Computed values

At the DFT-r2SCAN level, Ta$_{3}$Co$_{4}$Be$_{7}$B in Fm$\bar{3}$m, no. 225 shows a formation energy of -0.32 eV per atom.

At the r2SCAN+rVV10 level, Zn(NH2)F in Pmm2 shows a formation energy of -1.05 eV per atom.

According to r2SCAN+U, Mg$_{3}$MnO$_{4}$ in Pm$\bar{3}$m, no. 221 has a formation energy of -2.75 eV per atom.

According to DFT-r2SCAN, Ag2MgO2 in R-3m has a formation energy of -1.20 eV per atom.

At the DFT-r2SCAN level, CsPd$_{9}$Sb$_{4}$ in I4/mcm, no. 140 (spin-unpolarized) shows a formation energy of -0.37 eV per atom.

At the DFT-r2SCAN level, KCo$_{26}$Ni in P$\bar{3}$, no. 147 shows a formation energy of 0.05 eV per atom.

According to DFT-r2SCAN, Ba$_{3}$SrGa$_{2}$Sb$_{2}$O$_{12}$ in P6$_{3}$mc, no. 186 has a formation energy of -2.43 eV per atom.

At the r2SCAN+rVV10 level, CsHf$_{6}$O$_{2}$N$_{7}$ in C2/m, no. 12 shows a formation energy of -2.14 eV per atom.

At the DFT-HSE06 level, LiCu$_{3}$Si$_{2}$O$_{6}$ in C2/m, no. 12 shows a formation energy of -1.88 eV per atom.

At the r2SCAN+U level, W$_{7}$O$_{16}$ in Imm2, no. 44 shows a formation energy of -2.01 eV per atom.

At the DFT-PBEsol level, CaLaGe3 in Cmcm shows a formation energy of -0.70 eV per atom.

According to DFT-r2SCAN, Zr$_{3}$Ti$_{2}$Si$_{3}$ in P6$_{3}$/mcm, no. 193 has a formation energy of -0.89 eV per atom.